a single Co adatom on Cu(100) under 3% of biaxial compression by transition-state theory on PBEsol with r2SCAN+rVV10's prefactor (remark: not checked against measurements) -> hop frequency per pathway in the easiest direction at 25 °C 10 s⁻¹, hop frequency per pathway in the easiest direction at 100 °C 2100 s⁻¹, hop frequency per pathway in the easiest direction at 250 °C 940000 s⁻¹, hop frequency per pathway in the easiest direction at 400 °C 2.8e+07 s⁻¹
single Mo adatom on Pd-substituted Al(111) (Pd in 1/4 of the top layer) by transition-state theory on RPBE with r2SCAN+rVV10's prefactor (remark: not checked against measurements; the adatom is partly embedded, or the surface buckles under it; functionals disagree on its spin; the added element's arrangement is assumed) -> hop frequency per pathway in the easiest direction at 25 °C 0.0034 s⁻¹, hop frequency per pathway in the easiest direction at 100 °C 3.8 s⁻¹, hop frequency per pathway in the easiest direction at 250 °C 12000 s⁻¹, hop frequency per pathway in the easiest direction at 400 °C 990000 s⁻¹
O monomer on W(100) by transition-state theory on r2SCAN+rVV10 (remark: this method missed its lab check on barriers; the slab's magnetism may be an artefact) -> hop frequency per pathway in the easiest direction at 25 °C 2.3 s⁻¹, hop frequency per pathway in the easiest direction at 100 °C 850 s⁻¹, hop frequency per pathway in the easiest direction at 250 °C 730000 s⁻¹, hop frequency per pathway in the easiest direction at 400 °C 3e+07 s⁻¹